Computed values

Zn2Ru5Se10S2 (space group Pca2_1, No. 29) was studied in DFT-r2SCAN, where its net magnetic moment equals 0.00 μB per atom.